DFT results

formula & symmetry & theory & remark & mixing enthalpy with respect to P4/mmm Mg2Cd2S3Se and P4/mmm Mg2Zn2S3Se [meV atom⁻¹] \\
\hline
ordered Mg0.5Zn0.25Cd0.25S0.75Se0.25 & P4/mmm, no. 123 & WC & doubtful: it includes the strain energy of another functional's geometry & 21.71 \\